{"formula": "[Zn(HO2)(H2O)5]⁺ dissolved in water", "case": "octahedral, singlet, ligand bound by 1 O, protonated at O; ligand, in any protonation state: peroxide", "xc": "B3LYP-D4/C-PCM with 12 explicit outer waters", "avg. d(Zn–O_ligand) [Å]": 2.069, "mean Zn–O(aqua) distance [Å]": 2.158, "number of solute–outer water hydrogen bonds with the solute as donor": 10, "number of hydrogen bonds accepted from outer-sphere water molecules": 5}